DFT results

Experiment gives Mn2N (phase not stated) a density of 6.51 g/cm³ (X-ray). Within DFT (r2SCAN), Mn2N (I41/amd) is found to have a density ρ of 5.93 g/cm3, a formation energy with respect to competing phases of 11 meV/atom, a cohesion energy of 4.23 eV per atom and a DOS at EF of 0.41 per eV per atom.

Within DFT (r2SCAN), Ag3Sn6As (P21/m) is found to have a density ρ of 6.31 g/cm3, a formation energy with respect to competing phases of 71 meV/atom, a cohesion energy of 3.05 eV per atom and a DOS at EF of 0.25 per eV per atom.

Experimentally, BeSiN2 (Pna21) has a density of 3.24 g/cm³ (298 K, X-ray). orthorhombic beryllium silicon nitride was studied in DFT (r2SCAN), where its density ρ equals 3.24 g/cm3, its formation energy with respect to competing phases equals -143 meV/atom and its cohesion energy equals 5.91 eV per atom.

Measurements on Zn3(AsO4)2 (phase not stated) find a density of 4.913 g/cm³ (288 K). Zn3(AsO4)2 (zinc orthoarsenate) (Cmce) was studied in r2SCAN+rVV10, where its density ρ equals 5.62 g/cm3 and its cohesion energy equals 4.18 eV per atom.

Within r2SCAN+rVV10, Co3AsP (P2_1/m) is found to have a density ρ of 8.12 g/cm3, a formation energy with respect to competing phases of 151 meV/atom, a cohesion energy of 4.54 eV per atom and a DOS at EF of 0.34 per eV per atom.

Within DFT (r2SCAN), MoInO3 (P-1) is found to have a density ρ of 6.77 g/cm3, a formation energy with respect to competing phases of 49 meV/atom and a cohesion energy of 5.15 eV per atom.

CuLaSrN2 (C2/m) was studied in DFT (r2SCAN), where its density ρ equals 5.88 g/cm3, its formation energy with respect to competing phases equals -20 meV/atom and its cohesion energy equals 4.80 eV per atom.

Within DFT (r2SCAN), Cr4Ge3 (C2/m) is found to have a density ρ of 6.34 g/cm3, a cohesion energy of 3.30 eV per atom and a DOS at EF of 0.488 per eV per atom.

Ir2SnO6 (Pnnm) was studied in r2SCAN+rVV10, where its density ρ equals 9.98 g/cm3, its formation energy with respect to competing phases equals 57 meV/atom, its cohesion energy equals 5.22 eV per atom and its DOS at EF equals 0.35 per eV per atom.

Ni3MoTi4 (P4/mmm) was studied in DFT (r2SCAN), where its density ρ equals 6.88 g/cm3, its cohesion energy equals 5.08 eV per atom and its DOS at EF equals 0.898 per eV per atom.

Within DFT (r2SCAN), SrTeF6 (Fdd2) is found to have a density ρ of 4.13 g/cm3, a formation energy with respect to competing phases of 21 meV/atom and a cohesion energy of 4.15 eV per atom.

Pd2CuTe2 (C2) was studied in r2SCAN+rVV10, where its density ρ equals 8.55 g/cm3, its cohesion energy equals 3.84 eV per atom and its DOS at EF equals 0.578 per eV per atom.